Compound; Symmetry; Method; Remark; Result
Ga2AgLiS4; I-4, #82; PET-MAD-S 1.6 (machine-learned potential); -; "elastic constant C44 29.20 GPa; Poisson's ratio (Hill average) 0.326; longitudinal speed of sound in a polycrystal 4.612 km/s; transverse speed of sound in a polycrystal 2.345 km/s; elastic Debye temperature 284.4 K"
AlPtO2; R-3m, #166; SevenNet-0 (machine-learned potential); -; "elastic constant C44 48.15 GPa; Poisson's ratio (Hill average) 0.334; longitudinal speed of sound in a polycrystal 5.463 km/s; transverse speed of sound in a polycrystal 2.728 km/s; elastic Debye temperature 412.4 K"
YMg2Sr; Fm-3m, #225; DFT-HSE06; -; "elastic constant C44 30.41 GPa; Poisson's ratio (Hill average) 0.244; longitudinal speed of sound in a polycrystal 4.374 km/s; transverse speed of sound in a polycrystal 2.545 km/s; elastic Debye temperature 265.0 K"
ordered Zn0.2Cd0.8S0.4Te0.6; R3m, #160; PET-MAD-S 1.6 (machine-learned potential); -; "elastic constant C44 13.32 GPa; Poisson's ratio (Hill average) 0.342; longitudinal speed of sound in a polycrystal 3.554 km/s; transverse speed of sound in a polycrystal 1.742 km/s; elastic Debye temperature 188.0 K"
SrLu2S2H4; I4/mmm; DFT-PBEsol; -; "elastic constant C44 59.84 GPa; Poisson's ratio (Hill average) 0.206; longitudinal speed of sound in a polycrystal 4.894 km/s; transverse speed of sound in a polycrystal 2.979 km/s; elastic Debye temperature 405.6 K"
MoAl2Sr3O9; P-3m1, #164; PET-MAD-S 1.6+D3(BJ) (machine-learned potential); -; "elastic constant C44 98.86 GPa; Poisson's ratio (Hill average) 0.233; longitudinal speed of sound in a polycrystal 7.661 km/s; transverse speed of sound in a polycrystal 4.521 km/s; elastic Debye temperature 666.8 K"
BaScSn; P4/nmm; SevenNet-l3i5 (machine-learned potential); doubtful: it relaxed to a cell whose proportions differ from the given one's by over 8%; "elastic constant C44 13.86 GPa; Poisson's ratio (Hill average) 0.291; longitudinal speed of sound in a polycrystal 2.962 km/s; transverse speed of sound in a polycrystal 1.608 km/s; elastic Debye temperature 163.6 K"
SnHfSc2C; P4/mmm, #123; PET-OMAD-S (machine-learned potential); -; "elastic constant C44 64.94 GPa; Poisson's ratio (Hill average) 0.230; longitudinal speed of sound in a polycrystal 5.406 km/s; transverse speed of sound in a polycrystal 3.202 km/s; elastic Debye temperature 404.0 K"
TlLiNaSb; R3m, #160; PET-OMat-S (machine-learned potential); -; "elastic constant C44 2.61 GPa; Poisson's ratio (Hill average) 0.308; longitudinal speed of sound in a polycrystal 2.130 km/s; transverse speed of sound in a polycrystal 1.121 km/s; elastic Debye temperature 121.7 K"
CsBrCl2; R-3m, #166; PET-MAD-S 1.6 (machine-learned potential); -; "elastic constant C44 4.39 GPa; Poisson's ratio (Hill average) 0.270; longitudinal speed of sound in a polycrystal 2.439 km/s; transverse speed of sound in a polycrystal 1.368 km/s; elastic Debye temperature 140.6 K"
ordered Hf0.5Ti1.5GaN; P3m1, #156; SevenNet-0 (machine-learned potential); -; "elastic constant C44 50.25 GPa; Poisson's ratio (Hill average) 0.344; longitudinal speed of sound in a polycrystal 5.528 km/s; transverse speed of sound in a polycrystal 2.698 km/s; elastic Debye temperature 375.5 K"
CuMoTi; P4/nmm, #129; EAM (force field); -; "elastic constant C44 82.55 GPa; Poisson's ratio (Hill average) 0.294; longitudinal speed of sound in a polycrystal 5.513 km/s; transverse speed of sound in a polycrystal 2.976 km/s; elastic Debye temperature 399.5 K"
ZrCdNa2O4; I-4, #82; MACE-MPA-0 (machine-learned potential); -; "elastic constant C44 30.43 GPa; Poisson's ratio (Hill average) 0.349; longitudinal speed of sound in a polycrystal 4.349 km/s; transverse speed of sound in a polycrystal 2.092 km/s; elastic Debye temperature 273.6 K"
Pb5S3Se2; R-3m; SevenNet-l3i5 (machine-learned potential); -; "elastic constant C44 34.84 GPa; Poisson's ratio (Hill average) 0.297; longitudinal speed of sound in a polycrystal 3.266 km/s; transverse speed of sound in a polycrystal 1.755 km/s; elastic Debye temperature 191.5 K"
AgCuNiSnTe4; I-4; MACE-MPA-0 (machine-learned potential); -; "elastic constant C44 19.37 GPa; Poisson's ratio (Hill average) 0.366; longitudinal speed of sound in a polycrystal 3.238 km/s; transverse speed of sound in a polycrystal 1.490 km/s; elastic Debye temperature 162.2 K"
SnCu3Ca2; R-3m, #166; SevenNet-l3i5 (machine-learned potential); -; "elastic constant C44 20.35 GPa; Poisson's ratio (Hill average) 0.330; longitudinal speed of sound in a polycrystal 4.138 km/s; transverse speed of sound in a polycrystal 2.084 km/s; elastic Debye temperature 258.1 K"
AgNb2; I4/mcm, #140; DFT-PBEsol; -; "elastic constant C44 67.74 GPa; Drude plasma energy (mean over directions) 3.603 eV; Drude plasma energy (in the basal plane) 3.658 eV; Drude plasma energy (along c) 3.492 eV; resistivity times mean free path, ρλ (mean over directions) 12.24 10⁻¹⁶ Ω m²; resistivity times mean free path, ρλ (in the basal plane) 11.95 10⁻¹⁶ Ω m²"
MgLiRbS2; I-4m2, #119; PET-OMAD-S (machine-learned potential); -; "elastic constant C44 9.30 GPa; Poisson's ratio (Hill average) 0.244; longitudinal speed of sound in a polycrystal 4.275 km/s; transverse speed of sound in a polycrystal 2.488 km/s; elastic Debye temperature 290.2 K"
Mo3Nb5; P4/mmm, #123; MACE-MPA-0 (machine-learned potential); -; "elastic constant C44 22.05 GPa; Poisson's ratio (Hill average) 0.399; longitudinal speed of sound in a polycrystal 5.545 km/s; transverse speed of sound in a polycrystal 2.276 km/s; elastic Debye temperature 297.4 K"
AgCuAl4; P3m1; EAM (force field); -; "elastic constant C44 30.05 GPa; Poisson's ratio (Hill average) 0.348; longitudinal speed of sound in a polycrystal 5.345 km/s; transverse speed of sound in a polycrystal 2.583 km/s; elastic Debye temperature 343.2 K"
Zn2Cd2Be3Se7; R3m, #160; PET-OMAD-S (machine-learned potential); -; "elastic constant C44 23.80 GPa; Poisson's ratio (Hill average) 0.309; longitudinal speed of sound in a polycrystal 4.360 km/s; transverse speed of sound in a polycrystal 2.291 km/s; elastic Debye temperature 274.5 K"
CGe7; P3m1, #156; PET-MAD-S 1.6 (machine-learned potential); -; "elastic constant C44 41.79 GPa; Poisson's ratio (Hill average) 0.243; Vickers hardness (empirical estimate) 7.205 GPa; longitudinal speed of sound in a polycrystal 5.114 km/s; transverse speed of sound in a polycrystal 2.978 km/s; elastic Debye temperature 361.9 K"
TaLaAs2; R-3m, #166; MACE-MPA-0 (machine-learned potential); -; "elastic constant C44 84.99 GPa; Poisson's ratio (Hill average) 0.273; longitudinal speed of sound in a polycrystal 4.297 km/s; transverse speed of sound in a polycrystal 2.402 km/s; elastic Debye temperature 281.7 K"
ordered CdS0.25Se0.5Te0.25; P3m1, #156; PET-OMat-S (machine-learned potential); -; "elastic constant C44 13.60 GPa; Poisson's ratio (Hill average) 0.341; longitudinal speed of sound in a polycrystal 3.490 km/s; transverse speed of sound in a polycrystal 1.716 km/s; elastic Debye temperature 183.7 K"
BaSnN2; I-42d; PET-OMAD-S (machine-learned potential); -; "elastic constant C44 37.47 GPa; Poisson's ratio (Hill average) 0.341; longitudinal speed of sound in a polycrystal 4.357 km/s; transverse speed of sound in a polycrystal 2.142 km/s; elastic Debye temperature 271.8 K"
MgNi2Al; P63/mmc; MACE-MPA-0 (machine-learned potential); -; "elastic constant C44 51.79 GPa; Poisson's ratio (Hill average) 0.282; longitudinal speed of sound in a polycrystal 5.918 km/s; transverse speed of sound in a polycrystal 3.259 km/s; elastic Debye temperature 447.4 K"
ordered Cd0.8Zn0.2S; I-4m2, #119; SevenNet-l3i5 (machine-learned potential); -; "elastic constant C44 23.16 GPa; Poisson's ratio (Hill average) 0.365; longitudinal speed of sound in a polycrystal 4.175 km/s; transverse speed of sound in a polycrystal 1.923 km/s; elastic Debye temperature 220.9 K"
ScKFr2Br2Cl4; I4/mmm, #139; PET-MAD-S 1.6 (machine-learned potential); -; "elastic constant C44 1.50 GPa; Poisson's ratio (Hill average) 0.353"
W4Nb; I4/m, #87; MACE-MPA-0 (machine-learned potential); -; "elastic constant C44 109.3 GPa; Poisson's ratio (Hill average) 0.326; longitudinal speed of sound in a polycrystal 5.492 km/s; transverse speed of sound in a polycrystal 2.788 km/s; elastic Debye temperature 365.9 K"
Sr2BN2Cl; R-3m, #166; PET-OMat-S (machine-learned potential); -; "elastic constant C44 10.15 GPa; Poisson's ratio (Hill average) 0.332; longitudinal speed of sound in a polycrystal 4.554 km/s; transverse speed of sound in a polycrystal 2.285 km/s; elastic Debye temperature 275.8 K"
Nb2AuC; R-3m; MACE-MPA-0 (machine-learned potential); -; "elastic constant C44 56.95 GPa; Poisson's ratio (Hill average) 0.315; longitudinal speed of sound in a polycrystal 4.409 km/s; transverse speed of sound in a polycrystal 2.290 km/s; elastic Debye temperature 308.2 K"
Zn2CuRu; Fm-3m, #225; DFT-PBEsol; -; "elastic constant C44 103.8 GPa; Drude plasma energy (mean over directions) 5.039 eV; resistivity times mean free path, ρλ (mean over directions) 13.40 10⁻¹⁶ Ω m²; Poisson's ratio (Hill average) 0.355"